Relaxed structures from a DFT study of C on S's site next to Cl on S's site in MoS2 (P63/mmc); 2H polytype, at the measured lattice

They can include metastable forms, forms that only their symmetry keeps from distorting, and reference structures, such as a clean host or a free molecule. Many lattices were held, and may come from another functional. Learned potentials proposed many of the starting structures, and made any amorphous part.

A supercell with the defect (1 C, 1 Cl, 24 Mo and 46 S atoms, net moment 1 μB), relaxed in r2SCAN:
72
Lattice="0 10.9777 0 9.507 -5.4889 0 -3.169 0 -12.324" pbc="T T T"
Cl 3.167 -1.837 -11.066
S 6.353 -1.84 -10.783
S -1.591 0.912 -10.773
S 1.575 0.924 -10.782
S 4.759 0.924 -10.783
S -0.003 3.651 -10.771
S 3.167 3.65 -10.775
S 6.337 3.652 -10.772
S -1.582 6.401 -10.773
S 1.569 6.384 -10.784
S 4.764 6.384 -10.784
S -0.018 9.137 -10.784
Mo 1.627 -0.948 -9.27
Mo 4.707 -0.948 -9.27
Mo 3.166 7.363 -9.275
Mo 6.329 -3.662 -9.221
Mo -0.005 1.824 -9.221
Mo 3.167 1.815 -9.226
Mo 6.337 1.825 -9.221
Mo -1.584 4.568 -9.223
Mo 1.582 4.564 -9.226
Mo 4.752 4.564 -9.226
Mo 0.004 7.316 -9.221
Mo -1.59 10.057 -9.223
C 3.168 -1.837 -8.319
S 6.286 -1.817 -7.684
S -1.59 0.91 -7.669
S 1.596 0.854 -7.685
S 4.739 0.854 -7.685
S 3.168 3.646 -7.672
S -0.001 3.654 -7.663
S 6.335 3.654 -7.663
S -1.583 6.399 -7.67
S 1.626 6.433 -7.686
S 4.709 6.434 -7.686
S 0.049 9.162 -7.684
S 6.338 -3.654 -4.651
S 4.749 -0.912 -4.651
S 7.925 -0.909 -4.65
S 1.591 -0.912 -4.648
S 0.005 1.834 -4.649
S 3.17 1.835 -4.648
S 6.339 1.837 -4.649
S 1.588 4.581 -4.647
S 4.755 4.579 -4.647
S 7.926 4.577 -4.647
S 0.005 7.326 -4.649
S 3.169 7.329 -4.649
Mo 7.926 -4.569 -3.098
Mo 3.17 -1.825 -3.09
Mo 6.339 -1.823 -3.098
Mo 1.588 0.919 -3.094
Mo 4.756 0.921 -3.097
Mo 7.926 0.923 -3.098
Mo 0.004 3.664 -3.097
Mo 3.172 3.664 -3.093
Mo 6.341 3.665 -3.093
Mo 1.588 6.41 -3.093
Mo 4.753 6.409 -3.097
Mo 0.004 9.154 -3.094
S 6.34 -3.658 -1.549
S 1.586 -0.909 -1.537
S 4.754 -0.906 -1.546
S 7.928 -0.907 -1.549
S 0.002 1.835 -1.542
S 3.172 1.834 -1.54
S 6.341 1.834 -1.541
S 1.586 4.579 -1.54
S 4.755 4.58 -1.54
S 7.925 4.58 -1.541
S 0.001 7.324 -1.54
S 3.171 7.322 -1.538

A supercell with the defect (1 C, 1 Cl, 24 Mo and 46 S atoms, net moment 1 μB), relaxed in HSE06:
72
Lattice="0 10.9777 0 9.507 -5.4889 0 -3.169 0 -12.324" pbc="T T T"
Cl 3.167 -1.837 -11.037
S 6.355 -1.843 -10.767
S -1.59 0.912 -10.755
S 1.576 0.927 -10.766
S 4.758 0.927 -10.766
S -0.003 3.651 -10.754
S 3.167 3.651 -10.757
S 6.337 3.651 -10.754
S -1.583 6.401 -10.755
S 1.566 6.383 -10.768
S 4.767 6.383 -10.768
S -0.021 9.135 -10.767
Mo 1.628 -0.949 -9.275
Mo 4.705 -0.949 -9.275
Mo 3.167 7.364 -9.279
Mo 6.33 -3.662 -9.221
Mo -0.005 1.824 -9.22
Mo 3.167 1.816 -9.225
Mo 6.338 1.824 -9.22
Mo -1.585 4.568 -9.222
Mo 1.582 4.564 -9.224
Mo 4.751 4.564 -9.224
Mo 0.003 7.316 -9.22
Mo -1.589 10.057 -9.222
C 3.168 -1.838 -8.326
S 6.285 -1.816 -7.701
S -1.59 0.91 -7.684
S 1.595 0.853 -7.701
S 4.74 0.853 -7.701
S 3.167 3.647 -7.686
S -0.001 3.654 -7.678
S 6.336 3.654 -7.678
S -1.583 6.399 -7.684
S 1.626 6.433 -7.702
S 4.708 6.433 -7.702
S 0.05 9.162 -7.701
S 6.338 -3.654 -4.635
S 1.59 -0.912 -4.633
S 4.75 -0.911 -4.635
S 7.925 -0.909 -4.635
S 0.004 1.834 -4.634
S 3.17 1.834 -4.633
S 6.34 1.837 -4.634
S 1.588 4.581 -4.632
S 4.755 4.579 -4.632
S 7.926 4.578 -4.633
S 0.005 7.326 -4.634
S 3.17 7.329 -4.633
Mo 7.926 -4.569 -3.099
Mo 3.17 -1.825 -3.092
Mo 6.339 -1.824 -3.099
Mo 1.588 0.919 -3.095
Mo 4.756 0.921 -3.098
Mo 7.926 0.922 -3.099
Mo 0.004 3.664 -3.098
Mo 3.172 3.664 -3.095
Mo 6.341 3.665 -3.095
Mo 1.588 6.41 -3.095
Mo 4.754 6.409 -3.097
Mo 0.004 9.154 -3.095
S 6.34 -3.657 -1.565
S 1.586 -0.909 -1.555
S 4.754 -0.907 -1.562
S 7.928 -0.907 -1.565
S 0.002 1.835 -1.559
S 3.172 1.834 -1.558
S 6.341 1.835 -1.559
S 1.586 4.579 -1.558
S 4.755 4.58 -1.558
S 7.925 4.58 -1.558
S 0.002 7.324 -1.558
S 3.171 7.322 -1.556

A supercell with the defect (1 C, 1 Cl, 24 Mo and 46 S atoms, net moment 1 μB), relaxed in PBEsol:
72
Lattice="0 10.9777 0 9.507 -5.4889 0 -3.169 0 -12.324" pbc="T T T"
Cl 3.166 -1.841 -11.051
S 6.353 -1.844 -10.776
S -1.593 0.91 -10.765
S 1.574 0.923 -10.775
S 4.758 0.923 -10.775
S -0.005 3.648 -10.765
S 3.166 3.647 -10.768
S 6.336 3.648 -10.766
S -1.581 6.399 -10.765
S 1.566 6.381 -10.777
S 4.765 6.38 -10.777
S -0.021 9.133 -10.776
Mo 1.629 -0.954 -9.268
Mo 4.702 -0.953 -9.268
Mo 3.165 7.364 -9.274
Mo 6.329 -3.666 -9.216
Mo -0.007 1.821 -9.217
Mo 3.165 1.813 -9.222
Mo 6.337 1.822 -9.217
Mo -1.584 4.565 -9.219
Mo 1.581 4.559 -9.223
Mo 4.75 4.559 -9.223
Mo 0.002 7.313 -9.216
Mo -1.592 10.054 -9.22
C 3.167 -1.841 -8.321
S 6.286 -1.817 -7.687
S -1.59 0.906 -7.669
S 1.593 0.851 -7.687
S 4.74 0.851 -7.688
S 3.166 3.644 -7.671
S -0.001 3.651 -7.663
S 6.333 3.651 -7.663
S -1.585 6.395 -7.668
S 1.626 6.428 -7.689
S 4.707 6.428 -7.689
S 0.046 9.161 -7.687
S 6.338 -3.65 -4.651
S 7.926 -0.907 -4.651
S 1.591 -0.908 -4.646
S 4.751 -0.908 -4.648
S 0.006 1.837 -4.649
S 3.171 1.837 -4.649
S 6.341 1.84 -4.65
S 1.589 4.584 -4.648
S 4.756 4.582 -4.647
S 7.927 4.58 -4.648
S 0.007 7.329 -4.65
S 3.171 7.331 -4.647
Mo 7.927 -4.566 -3.102
Mo 3.172 -1.822 -3.092
Mo 6.341 -1.82 -3.1
Mo 1.589 0.922 -3.097
Mo 4.758 0.924 -3.1
Mo 7.928 0.926 -3.103
Mo 0.006 3.667 -3.101
Mo 3.173 3.667 -3.097
Mo 6.342 3.668 -3.097
Mo 1.589 6.413 -3.096
Mo 4.755 6.412 -3.099
Mo 0.005 9.157 -3.097
S 6.342 -3.655 -1.554
S 4.756 -0.903 -1.551
S 7.93 -0.903 -1.555
S 1.586 -0.906 -1.543
S 0.002 1.838 -1.549
S 3.174 1.838 -1.547
S 6.342 1.837 -1.549
S 1.587 4.581 -1.547
S 4.756 4.583 -1.547
S 7.926 4.584 -1.548
S 0.002 7.327 -1.547
S 3.172 7.325 -1.544

A supercell with the defect (1 C, 1 Cl, 24 Mo and 46 S atoms, net moment 1 μB), relaxed in RPBE:
72
Lattice="0 10.9777 0 9.507 -5.4889 0 -3.169 0 -12.324" pbc="T T T"
Cl 3.167 -1.84 -11.072
S 6.354 -1.843 -10.793
S -1.591 0.91 -10.783
S 1.575 0.924 -10.792
S 4.76 0.924 -10.792
S -0.003 3.649 -10.782
S 3.167 3.648 -10.785
S 6.338 3.649 -10.782
S -1.581 6.399 -10.782
S 1.568 6.381 -10.794
S 4.766 6.381 -10.794
S -0.02 9.135 -10.793
Mo 1.627 -0.951 -9.266
Mo 4.706 -0.951 -9.266
Mo 3.166 7.361 -9.271
Mo 6.33 -3.665 -9.218
Mo -0.005 1.822 -9.218
Mo 3.167 1.813 -9.223
Mo 6.338 1.823 -9.218
Mo -1.584 4.565 -9.22
Mo 1.581 4.561 -9.223
Mo 4.752 4.561 -9.223
Mo 0.003 7.314 -9.218
Mo -1.59 10.054 -9.22
C 3.168 -1.84 -8.304
S 6.286 -1.818 -7.67
S -1.589 0.908 -7.654
S 1.595 0.852 -7.67
S 4.74 0.852 -7.671
S 3.167 3.645 -7.656
S -1.583 6.397 -7.654
S 1.626 6.43 -7.671
S 4.709 6.431 -7.671
S 0.048 9.16 -7.67
S -0.001 3.652 -7.648
S 6.335 3.652 -7.648
S 6.338 -3.652 -4.666
S 1.591 -0.91 -4.665
S 4.749 -0.91 -4.668
S 7.925 -0.907 -4.665
S 0.005 1.836 -4.664
S 3.17 1.837 -4.663
S 6.34 1.839 -4.664
S 1.588 4.583 -4.662
S 4.755 4.58 -4.662
S 7.925 4.579 -4.662
S 0.006 7.328 -4.665
S 3.169 7.331 -4.666
Mo 7.926 -4.567 -3.101
Mo 3.17 -1.823 -3.095
Mo 6.339 -1.821 -3.102
Mo 1.588 0.92 -3.097
Mo 4.756 0.923 -3.101
Mo 7.927 0.925 -3.101
Mo 0.005 3.666 -3.099
Mo 3.172 3.666 -3.095
Mo 6.341 3.667 -3.095
Mo 1.588 6.413 -3.096
Mo 4.753 6.412 -3.1
Mo 0.005 9.157 -3.096
S 6.34 -3.657 -1.54
S 1.586 -0.908 -1.527
S 4.753 -0.904 -1.537
S 7.929 -0.904 -1.54
S 0.002 1.837 -1.532
S 3.172 1.836 -1.53
S 6.341 1.836 -1.531
S 1.586 4.581 -1.529
S 4.754 4.583 -1.529
S 7.925 4.583 -1.53
S 0.001 7.326 -1.53
S 3.171 7.325 -1.528
